Calculated properties

[r²SCAN ΔSCF] a-InGaZnO4 model prepared by cooling at 270 K/ps, Zn atom (neighbours O at 1.95, 2.04 and 2.05 Å; H at 1.61 Å; nearest metal Zn at 2.75 Å; 1.61 Å from the defect) at an O vacancy holding two H (charge 0; as two H on metals; the missing O was bonded to 3 Zn; nearest metals Zn at 1.6 Å, Zn at 2.1 Å, Zn at 2.3 Å, Zn at 3.1 Å and In at 3.7 Å) (remark: not checked against measurements; a learned potential made the glass): core-level Zn 2p binding-energy shift (relative to its element's mean in the defect-free film) = 0.09 eV